First-principles data

At the PBE level, substitutional niobium on the tantalum site (NbTa) in L12 TaCo3 (1 of 8 replaced) shows a N(E) within ~0.4 eV of EF of 1.052 states/eV per atom.
At the r²SCAN level, substitutional germanium on the aluminum site (GeAl) (14-fold site) in IrCu2Al3 [No. 12] (1 of 12 replaced) (remark: doubtful: it includes the strain energy of another functional's geometry) shows a substitution energy of 1.9 eV.
According to HSE06, the KYS2 (11-20) surface [No. 166] (film thickness 10.1 Å) has an electron affinity of 2.0 eV.
According to MACE-MPA-0 (machine-learned potential), neutral interstitial oxygen (O(i)) in InSi2TaO8 [No. 119] (36 atoms per supercell, pure elements as reference) has a formation enthalpy of 2.4 eV.
According to PBEsol+U, HfTiO4 [No. 119] has a volume of 13 Å3/atom.
According to PBE, the Hf2ZrC3 (10-10) surface [No. 164] (film thickness 5.7 Å) has a N(E) within ~0.2 eV of EF of 0.692 states/eV per atom.
According to LDA, the Fe2CoNi (001) surface [No. 63] (film thickness 4.1 Å) has a calculated energy band gap of 0.0 eV.
At the PBEsol level, Ca2TiMn2O8 [No. 12] (remark: doubtful) shows a directionally averaged hole effective mass (harmonic mean) of 6.718 m_e.
According to MACE-MPA-0 (machine-learned potential), substitutional lanthanum on the sodium site (LaNa) in NaCu2 [No. 227] (1 of 8 replaced) has a substitution energy of -0.6 eV.
At the PBE level, a thin (100)-oriented layer of Ga2Al2P3Cl3 (slab thickness of about 10 Å, indexed in the ordered cell, P atoms nearest the surface replaced with N) shows a valence band maximum below the vacuum level of 6.5 eV.
According to SCAN, the (110) surface of AlN [F-43m] (7.8 Å film) has an electron affinity of 3.0 eV. When AlN (phase not stated) is measured, the electron affinity is 1.9 eV (clean surface, approximate).
At the PET-OMat-S (machine-learned potential) level, a neutral copper antisite on the gold site (CuAu) in AuCuAl4 [No. 97] (24 atoms per supercell, pure elements as reference) shows a formation enthalpy of 0.2 eV.